Compound  Symmetry  Case  Method  Local spin population from Voronoi analysis [electrons]
zinc-blende GaP  F-43m  Sn on P's site, charge 0, spin 1/2, about C1 symmetry, nucleus: Ga with 3 P at 2.33 to 2.34 Å and 1 Sn at 2.66 Å, 2.66 Å from the atom with the most spin  PBEsol on HSE06 geometries  0.141